Relaxed structures from a DFT study of As on O's site at the perfect basal screw dislocation in ZnO (P63mc)

They can include metastable forms and reference structures, such as a clean host or a free molecule. Learned potentials proposed many of the starting structures, and made any amorphous part.

The defect in the dipole's cell (AsO287Zn288, charge +2), relaxed in r2SCAN:
576
Lattice="16.8602 -15.5683 1.6174 16.7856 15.5684 -1.618 0 0 12.941" pbc="T T T"
O 23.588 7.492 -0.724
Zn 10.507 8.082 -0.637
O 12.37 7.47 -0.455
Zn 21.723 8.133 -0.492
O 21.733 10.087 -0.481
Zn 12.393 10.654 -0.472
Zn 12.373 5.491 -0.378
O 18.009 7.448 -0.376
Zn 16.134 8.076 -0.369
O 16.137 10.049 -0.386
Zn 18 10.688 -0.385
O 16.145 4.856 -0.275
O 21.788 4.861 -0.345
Zn 18.003 5.482 -0.258
O 17.994 12.658 -0.317
Zn 16.127 13.266 -0.31
O 12.334 2.28 -0.158
Zn 16.099 2.887 -0.074
O 17.987 2.262 -0.028
Zn 30.165 2.896 0.048
Zn 21.32 3.04 0.01
O 26.463 2.361 0.082
O 16.117 -0.323 0.167
Zn 12.366 0.319 0.212
Zn 17.974 0.284 0.195
O 3.941 2.289 0.193
As 24.697 2.885 0.177
O 17.973 -2.92 0.349
Zn 16.1 -2.298 0.32
O 21.717 -0.346 0.317
O 12.372 -2.906 0.386
O 10.523 -0.296 0.417
Zn 26.54 5.51 0.442
Zn 21.644 -2.378 0.464
Zn 7.716 2.878 0.455
O 10.517 -5.487 0.648
Zn 10.518 -2.257 0.574
O 7.721 4.859 0.592
Zn 23.616 -4.824 0.708
O 23.616 -2.73 0.72
Zn 23.582 -0.283 0.662
O 24.68 4.634 0.738
Zn 6.809 -4.844 0.944
Zn 24.535 8.086 0.909
O 27.372 -5.492 0.967
O 6.797 -2.876 0.996
Zn 27.398 -2.329 1.039
Zn 9.553 5.485 1.018
O 9.55 7.475 0.98
O 27.372 -0.321 1.141
O 20.813 7.468 1.13
O 13.329 10.048 1.143
Zn 20.801 10.697 1.148
O 29.241 -2.928 1.226
Zn 4.937 -2.265 1.211
O 13.322 4.87 1.236
O 15.193 7.455 1.245
Zn 13.324 8.069 1.163
Zn 18.932 8.096 1.238
O 18.939 10.06 1.231
Zn 15.199 10.664 1.233
Zn 6.782 0.367 1.276
O 9.485 2.259 1.263
O 18.978 4.836 1.349
Zn 15.186 5.482 1.336
Zn 20.812 5.536 1.309
O 15.19 12.641 1.305
Zn 18.927 13.285 1.304
O 4.942 -0.296 1.418
O 32.975 -0.329 1.449
Zn 29.273 0.274 1.355
Zn 1.2 0.307 1.469
O 15.151 2.269 1.532
Zn 13.285 2.901 1.456
O 20.787 2.233 1.633
Zn 18.856 2.878 1.621
O 15.221 -13.314 1.677
Zn 18.943 -12.662 1.717
O 29.232 2.236 1.668
O 13.311 -0.314 1.831
O 18.913 -0.337 1.82
Zn 15.169 0.299 1.781
Zn 4.883 2.923 1.812
Zn 27.45 2.918 1.831
O 13.335 -10.716 1.923
O 18.948 -10.688 1.892
Zn 15.217 -10.084 1.87
O 15.17 -2.918 1.937
Zn 20.764 0.254 1.943
Zn 20.812 -10.058 1.994
O 15.186 -8.116 1.975
Zn 13.33 -7.474 2.039
Zn 18.923 -7.501 1.998
O 18.916 -5.522 2.015
Zn 15.179 -4.89 2.001
Zn 13.304 -2.283 2.003
Zn 18.886 -2.318 1.975
Zn 9.541 0.346 2.021
O 6.712 2.264 2.046
O 20.805 -8.077 2.107
O 13.312 -5.51 2.079
Zn 20.778 -4.942 2.131
O 20.759 -2.954 2.09
O 27.335 4.849 2.109
O 9.592 -8.135 2.196
O 9.566 -2.891 2.194
Zn 6.766 5.48 2.213
Zn 24.559 -7.46 2.317
O 24.56 -5.448 2.317
Zn 9.583 -4.856 2.266
O 24.591 -0.229 2.323
Zn 24.606 1.958 2.333
Zn 24.591 -2.36 2.408
O 23.618 7.304 2.494
O 7.734 -5.524 2.562
Zn 26.441 -4.899 2.595
Zn 7.742 -2.231 2.617
O 10.516 4.866 2.632
Zn 10.507 8.065 2.6
O 26.44 -2.883 2.678
Zn 23.608 5.366 2.726
Zn 21.772 8.07 2.749
O 4.007 -2.904 2.828
O 18.004 7.447 2.846
O 12.374 7.464 2.78
O 16.134 10.047 2.849
O 21.751 10.032 2.751
Zn 12.393 10.641 2.768
Zn 30.188 -2.324 2.852
O 7.784 -0.266 2.856
Zn 26.565 0.135 2.854
Zn 10.484 2.902 2.878
O 21.762 4.786 2.881
Zn 12.374 5.486 2.854
Zn 16.13 8.074 2.863
Zn 17.998 10.68 2.851
O 17.994 12.651 2.918
Zn 16.126 13.261 2.927
O 30.162 -0.344 2.989
Zn 4 0.338 3.041
O 16.131 4.855 2.951
Zn 17.988 5.482 2.959
O 2.14 -0.313 3.084
Zn 32.044 0.278 3.07
O 12.335 2.277 3.069
O 17.932 2.244 3.201
Zn 16.063 2.888 3.159
O 18.012 -13.296 3.336
Zn 16.152 -12.686 3.301
O 26.354 2.129 3.267
Zn 21.637 2.857 3.313
Zn 30.161 2.876 3.311
O 16.099 -0.332 3.402
Zn 12.367 0.316 3.443
Zn 17.958 0.272 3.441
O 3.943 2.287 3.429
O 16.137 -10.716 3.487
Zn 18.006 -10.087 3.512
O 21.758 -10.67 3.611
Zn 12.442 -10.068 3.556
O 17.989 -8.114 3.618
Zn 16.122 -7.493 3.593
O 16.108 -5.521 3.619
Zn 17.975 -4.912 3.636
O 12.369 -2.917 3.619
O 17.963 -2.935 3.588
Zn 16.094 -2.305 3.558
O 21.665 -0.419 3.558
O 10.523 -0.3 3.648
O 12.383 -8.112 3.654
Zn 21.749 -7.503 3.735
O 21.745 -5.512 3.748
Zn 12.377 -4.884 3.696
Zn 21.678 -2.397 3.723
O 23.372 2.055 3.722
Zn 7.717 2.873 3.69
Zn 10.528 -7.483 3.832
Zn 10.518 -2.261 3.807
O 7.721 4.853 3.827
Zn 26.39 5.457 3.756
O 23.619 -8.099 3.93
O 10.513 -5.52 3.88
Zn 23.602 -4.917 3.963
O 23.584 -2.907 3.975
Zn 23.464 0.086 4.039
Zn 24.523 8.069 4.119
O 27.373 -5.512 4.203
Zn 6.808 -4.846 4.173
O 6.797 -2.883 4.227
O 9.56 7.451 4.219
Zn 27.399 -2.362 4.346
O 24.584 4.72 4.301
Zn 9.559 5.465 4.256
O 20.809 7.43 4.348
Zn 4.939 -2.263 4.444
Zn 13.321 8.067 4.401
O 13.326 10.044 4.387
Zn 20.8 10.686 4.362
O 29.254 -2.946 4.47
O 27.397 -0.377 4.5
Zn 6.783 0.367 4.513
O 9.489 2.257 4.495
O 13.317 4.866 4.47
Zn 20.775 5.473 4.506
O 15.191 7.454 4.478
Zn 18.935 8.077 4.465
O 18.941 10.046 4.461
Zn 15.195 10.661 4.469
O 15.19 12.637 4.544
Zn 18.929 13.281 4.536
Zn 29.26 0.264 4.627
O 18.922 4.848 4.579
Zn 15.181 5.482 4.569
O 4.944 -0.297 4.653
O 32.978 -0.334 4.685
Zn 1.201 0.302 4.704
Zn 13.272 2.899 4.693
O 15.135 2.265 4.772
Zn 18.811 2.888 4.836
O 15.217 -13.322 4.922
O 20.646 2.211 4.869
O 29.157 2.236 4.9
Zn 27.326 2.87 4.945
Zn 18.944 -12.668 4.957
Zn 15.163 0.295 5.019
O 18.946 -10.696 5.13
Zn 15.216 -10.089 5.108
O 18.877 -0.363 5.062
O 13.304 -0.318 5.065
Zn 4.885 2.915 5.051
Zn 24.499 2.887 5.11
O 13.343 -10.732 5.164
Zn 20.811 -10.076 5.234
O 15.184 -8.12 5.211
Zn 18.926 -7.505 5.236
Zn 15.175 -4.896 5.237
O 15.164 -2.925 5.174
Zn 13.301 -2.286 5.235
Zn 18.889 -2.336 5.213
Zn 20.723 0.256 5.179
Zn 13.326 -7.481 5.276
O 13.308 -5.517 5.314
O 18.913 -5.528 5.254
O 20.756 -2.964 5.345
Zn 9.542 0.344 5.253
O 6.716 2.262 5.284
O 27.35 4.807 5.342
O 9.578 -8.152 5.437
O 20.801 -8.099 5.352
Zn 20.78 -4.945 5.375
O 9.566 -2.899 5.425
Zn 9.58 -4.867 5.493
O 24.592 -0.4 5.524
Zn 6.767 5.464 5.455
Zn 24.561 -7.511 5.559
O 24.561 -5.518 5.566
Zn 24.57 -2.381 5.614
O 23.579 7.432 5.739
O 7.73 -5.537 5.78
Zn 26.431 -4.942 5.841
Zn 10.511 8.051 5.842
O 26.418 -2.957 5.933
Zn 7.744 -2.235 5.851
O 10.518 4.858 5.873
Zn 23.556 5.489 5.876
O 12.379 7.454 6.019
Zn 21.718 8.092 5.976
O 21.733 10.055 5.983
Zn 12.38 10.659 6.001
O 4.007 -2.914 6.053
Zn 30.19 -2.322 6.093
O 7.786 -0.27 6.089
Zn 26.367 0.296 6.066
Zn 10.481 2.895 6.119
O 21.723 4.825 6.116
Zn 12.377 5.479 6.093
O 17.998 7.453 6.082
Zn 16.124 8.075 6.097
O 16.134 10.048 6.084
Zn 18 10.676 6.078
O 30.185 -0.344 6.237
O 16.114 4.859 6.19
Zn 17.972 5.487 6.2
O 17.996 12.648 6.151
Zn 16.131 13.263 6.159
O 2.144 -0.317 6.318
Zn 4.002 0.337 6.278
Zn 32.052 0.285 6.307
O 12.334 2.276 6.311
O 17.904 2.246 6.446
Zn 16.046 2.892 6.398
Zn 16.153 -12.685 6.541
O 23.382 2.147 6.543
O 26.169 2.293 6.487
Zn 21.579 2.866 6.463
Zn 30.126 2.883 6.518
O 18.011 -13.301 6.575
O 16.09 -0.334 6.642
O 16.143 -10.716 6.722
Zn 18.01 -10.084 6.749
Zn 12.367 0.315 6.679
Zn 17.948 0.277 6.678
O 3.945 2.285 6.668
Zn 12.42 -10.083 6.781
Zn 16.123 -7.494 6.828
O 17.958 -2.938 6.83
Zn 16.092 -2.306 6.793
O 21.705 -0.379 6.78
O 21.758 -10.68 6.852
O 12.378 -8.12 6.888
O 17.99 -8.112 6.858
O 16.107 -5.523 6.855
Zn 12.377 -4.882 6.929
Zn 17.974 -4.913 6.873
O 12.369 -2.915 6.854
Zn 21.708 -2.354 6.947
O 10.522 -0.297 6.881
Zn 7.718 2.871 6.933
Zn 26.381 5.484 6.945
Zn 21.751 -7.512 6.973
O 21.745 -5.529 6.986
Zn 10.519 -2.257 7.036
Zn 10.525 -7.477 7.051
O 10.513 -5.513 7.11
Zn 23.542 0.241 7.084
O 7.722 4.85 7.072
O 23.617 -8.119 7.179
Zn 23.605 -4.931 7.193
O 23.577 -2.943 7.21
Zn 24.527 8.128 7.343
O 27.378 -5.534 7.45
Zn 6.8 -4.854 7.394
O 6.796 -2.885 7.455
Zn 27.372 -2.29 7.533
O 24.555 4.817 7.471
Zn 9.561 5.462 7.496
O 9.56 7.445 7.461
O 20.788 7.455 7.593
Zn 13.321 8.073 7.635
O 13.326 10.052 7.614
Zn 20.791 10.703 7.596
O 29.222 -2.926 7.7
Zn 4.938 -2.269 7.673
O 27.357 -0.298 7.654
Zn 6.783 0.364 7.749
O 9.489 2.257 7.738
O 13.318 4.867 7.714
Zn 20.758 5.494 7.725
O 15.191 7.457 7.718
Zn 18.916 8.088 7.705
O 18.933 10.055 7.699
Zn 15.197 10.665 7.702
Zn 29.231 0.283 7.837
O 18.912 4.853 7.819
Zn 15.181 5.484 7.815
O 15.188 12.642 7.774
Zn 18.925 13.288 7.769
O 4.945 -0.3 7.887
O 32.988 -0.332 7.918
Zn 1.208 0.307 7.937
Zn 13.269 2.9 7.936
Zn 24.46 2.906 7.928
O 15.132 2.268 8.02
Zn 18.827 2.888 8.048
O 20.676 2.236 8.092
O 29.134 2.256 8.122
Zn 27.305 2.919 8.11
O 15.192 -13.313 8.15
Zn 18.948 -12.666 8.191
Zn 15.216 -10.086 8.338
O 13.302 -0.315 8.304
O 18.904 -0.349 8.29
Zn 15.161 0.298 8.258
Zn 4.886 2.922 8.289
O 13.349 -10.727 8.389
O 18.95 -10.695 8.365
O 15.185 -8.117 8.446
O 15.162 -2.923 8.412
Zn 18.899 -2.325 8.437
Zn 20.756 0.275 8.384
Zn 20.814 -10.074 8.472
Zn 13.326 -7.48 8.501
Zn 18.931 -7.495 8.473
O 13.309 -5.514 8.547
O 18.922 -5.518 8.491
Zn 15.176 -4.894 8.471
Zn 13.3 -2.282 8.469
Zn 9.543 0.342 8.491
O 6.714 2.26 8.523
O 27.349 4.846 8.542
O 20.801 -8.098 8.594
Zn 20.788 -4.919 8.597
O 20.769 -2.937 8.571
O 9.575 -8.124 8.665
Zn 9.587 -4.843 8.721
O 9.57 -2.877 8.658
O 24.592 -0.325 8.681
Zn 6.769 5.48 8.694
Zn 24.567 -7.506 8.795
O 24.571 -5.516 8.805
Zn 24.565 -2.312 8.783
O 7.735 -5.482 9.015
Zn 23.54 5.577 9.006
O 23.571 7.519 8.963
Zn 26.431 -4.904 9.056
O 26.409 -2.914 9.141
Zn 7.739 -2.237 9.082
O 10.519 4.862 9.116
Zn 10.509 8.071 9.07
Zn 21.704 8.13 9.205
O 21.725 10.089 9.221
Zn 12.387 10.66 9.231
O 4.004 -2.898 9.288
Zn 30.189 -2.315 9.308
O 7.786 -0.27 9.325
Zn 26.388 0.319 9.261
O 21.732 4.873 9.346
Zn 12.376 5.487 9.332
O 12.374 7.465 9.254
O 18 7.453 9.33
Zn 16.126 8.077 9.336
O 16.134 10.05 9.318
Zn 17.998 10.685 9.316
O 30.177 -0.336 9.441
Zn 10.482 2.899 9.362
O 16.127 4.859 9.433
Zn 17.985 5.486 9.447
O 17.994 12.656 9.386
Zn 16.127 13.267 9.392
Zn 4.003 0.339 9.511
Zn 32.051 0.286 9.53
O 23.465 2.215 9.528
O 2.143 -0.311 9.554
O 12.335 2.28 9.555
Zn 16.064 2.891 9.632
Zn 21.64 2.92 9.643
O 17.931 2.247 9.676
Zn 30.145 2.885 9.717
O 18.01 -13.296 9.805
Zn 16.151 -12.68 9.759
O 26.326 2.303 9.778
O 16.102 -0.329 9.877
Zn 12.367 0.318 9.92
Zn 17.962 0.273 9.899
O 3.942 2.288 9.9
O 16.147 -10.712 9.953
Zn 12.427 -10.071 9.998
Zn 18.013 -10.078 9.982
Zn 16.092 -2.302 10.024
O 21.742 -0.332 10.011
O 21.761 -10.672 10.092
O 12.382 -8.108 10.121
O 17.991 -8.105 10.092
Zn 16.123 -7.489 10.061
O 16.111 -5.516 10.09
Zn 17.977 -4.902 10.105
O 12.372 -2.904 10.091
O 17.963 -2.925 10.059
O 10.523 -0.293 10.122
Zn 26.444 5.575 10.136
Zn 21.755 -7.494 10.203
O 21.756 -5.507 10.212
Zn 12.386 -4.87 10.162
Zn 21.722 -2.317 10.16
Zn 23.572 0.319 10.23
Zn 7.716 2.878 10.168
Zn 10.536 -7.443 10.263
O 10.519 -5.484 10.34
Zn 10.518 -2.253 10.276
O 7.723 4.857 10.306
O 23.62 -8.1 10.421
Zn 23.611 -4.896 10.405
O 23.597 -2.892 10.415
Zn 6.799 -4.84 10.637
O 24.581 5.014 10.589
Zn 24.53 8.135 10.581
O 27.374 -5.508 10.676
O 6.794 -2.87 10.695
Zn 27.396 -2.302 10.729
Zn 24.693 3.085 10.683
Zn 9.556 5.484 10.728
O 9.552 7.473 10.691
O 20.8 7.473 10.838
O 13.327 10.054 10.848
Zn 20.791 10.716 10.842
O 29.236 -2.922 10.929
Zn 4.935 -2.262 10.91
O 27.37 -0.303 10.856
O 13.324 4.87 10.949
Zn 13.323 8.074 10.869
Zn 18.921 8.098 10.945
O 18.934 10.063 10.937
Zn 15.201 10.663 10.938
Zn 6.784 0.365 10.982
O 9.485 2.259 10.976
Zn 20.783 5.524 10.954
O 15.193 7.457 10.956
O 15.193 12.64 11.01
Zn 18.921 13.294 11.006
O 4.943 -0.293 11.123
O 32.981 -0.328 11.149
Zn 29.261 0.269 11.06
O 18.953 4.843 11.063
Zn 15.188 5.484 11.054
Zn 1.203 0.312 11.17
Zn 13.284 2.903 11.172
O 15.151 2.273 11.258
O 20.78 2.253 11.309
Zn 18.855 2.876 11.261
Zn 27.462 2.947 11.291
O 15.206 -13.313 11.373
Zn 18.946 -12.659 11.422
O 29.233 2.236 11.365
O 13.311 -0.31 11.541
O 18.928 -0.329 11.523
Zn 15.168 0.302 11.492
Zn 4.884 2.925 11.52
O 13.35 -10.725 11.61
O 18.952 -10.687 11.6
Zn 15.221 -10.082 11.567
O 15.168 -2.916 11.648
Zn 20.781 0.272 11.608
Zn 20.814 -10.056 11.708
O 15.183 -8.113 11.68
Zn 13.327 -7.47 11.734
Zn 18.929 -7.491 11.707
O 18.925 -5.511 11.724
Zn 15.179 -4.888 11.707
Zn 13.303 -2.279 11.708
Zn 18.894 -2.312 11.665
Zn 9.541 0.345 11.73
O 27.373 4.855 11.734
O 20.806 -8.076 11.83
O 13.311 -5.506 11.783
Zn 20.787 -4.916 11.816
O 20.772 -2.926 11.773
O 6.711 2.262 11.755
O 9.598 -8.053 11.898
O 9.57 -2.879 11.897
O 24.565 -0.203 11.936
Zn 6.766 5.493 11.923
Zn 24.561 -7.461 12.031
O 24.56 -5.454 12.045
Zn 9.59 -4.846 11.961
Zn 24.599 -2.314 11.956
Zn 23.584 5.572 12.192
O 7.734 -5.474 12.259
Zn 26.438 -4.89 12.287
Zn 7.739 -2.236 12.322
O 10.516 4.871 12.344
O 26.417 -2.88 12.359
O 4.002 -2.887 12.529
Zn 30.194 -2.323 12.547
Zn 26.436 0.234 12.472
O 7.784 -0.268 12.562
Zn 10.482 2.906 12.591
O 30.179 -0.344 12.68
Zn 4 0.339 12.747
O 2.137 -0.306 12.788
Zn 32.054 0.287 12.768
O 18.008 -13.291 13.037
Zn 16.147 -12.68 12.993
O 16.137 -10.711 13.19
Zn 12.465 -10.054 13.228
Zn 18.006 -10.081 13.216
O 21.762 -10.669 13.321
O 17.987 -8.108 13.322
Zn 16.121 -7.488 13.296
O 16.113 -5.515 13.325
Zn 17.978 -4.899 13.339
O 12.388 -8.1 13.36
Zn 21.76 -7.463 13.437
O 21.771 -5.46 13.446
Zn 12.385 -4.871 13.401
Zn 10.54 -7.442 13.524
O 23.618 -8.085 13.646
